KLi2RbTe2 (space group #99)
functional: r2SCAN+D3(BJ)
mixing energy relative to RbLiTe and KLiTe in the P4/nmm structure: 4.239 meV per atom